{"compound": "PaTl2LiS4", "space_group": "#10", "method": "r2SCAN+rVV10", "energy above hull [meV/atom]": 0.0, "cohesive energy [eV/atom]": 4.45, "density [g/cm³]": 6.55, "formation energy with spin-orbit coupling [eV/atom]": -1.229}
{"compound": "Al3Ni2MgLa2", "space_group": "#8", "method": "r2SCAN", "field gradient Vzz (Mg) [×10²¹ V/m²]": 1.25, "field gradient's asymmetry (Mg)": 0.32, "quadrupole coupling size (Mg) [MHz]": 6.00, "highest NQR line (Mg) [MHz]": 1.77}
{"compound": "PdCa2F6", "space_group": "#64", "method": "r2SCAN+SOC", "valence spin splitting [meV]": 0.00, "valence spin splitting coefficient α [eV Å]": 0.00, "conduction spin splitting [meV]": 0.00, "conduction spin splitting coefficient α [eV Å]": 0.00}
{"compound": "PdNiGe2", "space_group": "#11", "method": "r2SCAN", "permittivity at 633 nm (ε1)": 1.9, "permittivity at 633 nm (ε2)": 23}
{"compound": "IrMgSr", "space_group": "#62", "method": "r2SCAN", "colour CIELAB (L*)": 76, "colour CIELAB (a*)": 1, "colour CIELAB (b*)": 0.00, "colour CIELAB (C*)": 1}
{"compound": "Nb3AsTe3", "space_group": "#176", "method": "r2SCAN", "wavelength (dip in reflectance) [nm]": 450, "reflectance (dip in reflectance) [%]": 35}
{"compound": "Al2Tc2LaB", "space_group": "#123", "method": "r2SCAN", "interband ε2 (3 eV)": 12, "interband ε2 (5 eV)": 8.8}
{"compound": "InAu2Mg3", "space_group": "#26", "method": "r2SCAN", "electrons per atom (filled shells, Au 5d)": 9.8, "band centre from the Fermi level (filled shells, Au 5d) [eV]": -5.23, "electrons per atom (filled shells, In 5s)": 1.5, "band centre from the Fermi level (filled shells, In 5s) [eV]": -5.63, "electrons per atom (filled shells, In 5p)": 2.8, "band centre from the Fermi level (filled shells, In 5p) [eV]": -3.40}
{"compound": "AlK2RbP2", "space_group": "#72", "method": "r2SCAN+rVV10", "volume [Å³/atom]": 30}
{"compound": "Zn2Ba2O2TeSe", "space_group": "#156", "method": "r2SCAN", "electrons per atom (filled shells, Te 5s)": 1.9, "band centre from the valence band top (filled shells, Te 5s) [eV]": -10.62, "electrons per atom (filled shells, Te 5p)": 5.2, "band centre from the valence band top (filled shells, Te 5p) [eV]": -1.98, "electrons per atom (filled shells, Se 4p)": 5.2, "band centre from the valence band top (filled shells, Se 4p) [eV]": -2.48}
{"compound": "TaAu3Te4", "space_group": "#215", "method": "r2SCAN+rVV10", "elastic constant (C11) [GPa]": 56.9, "elastic constant (C12) [GPa]": 20.1, "elastic constant (C44) [GPa]": 17.2}
{"compound": "C14H28CoN2O12", "space_group": "#2", "method": "r2SCAN+U+rVV10", "hole mass (at 3° from [01−1]) [m_e]": 8.7, "hole mass (at 18° from [011]) [m_e]": 33}
{"compound": "Ba2IClF2", "space_group": "#99", "method": "r2SCAN+rVV10", "electrons per atom (filled shells, F 2p)": 5.8, "band centre from the valence band top (filled shells, F 2p) [eV]": -3.24}
{"compound": "AlFeZnO4", "space_group": "#74", "method": "r2SCAN+U", "bulk modulus [GPa]": 196}
{"compound": "BaAl2Sn2", "space_group": "Pnma", "method": "r2SCAN", "mean Bader charge (Ba) [e]": 1.31, "mean Bader charge (Al) [e]": 1.18, "mean Bader charge (Sn) [e]": -1.83}
{"compound": "IrCoF6", "space_group": "#148", "method": "GW (G0W0@HSE06)", "calculated band gap [eV]": 3.4}